First-principles data

Calculations on rhombohedral Bi2Te2S(0001) with a hexagonal MoTe2(0001) overlayer with r²SCAN+rVV10 with HSE06 band edges (remark: this method missed its lab check) yield a conduction band offset E_c(MoTe2) − E_c(Bi2Te2S) of 1.11 eV.